Computed values

compound; symmetry; functional; result
BaCuInS3; Cmcm, #63; r2SCAN+rVV10; net moment 0.00 μB/atom
Ti2RuIr2Ge2; I-42d; r²SCAN; electronic permittivity by r2SCAN 25.96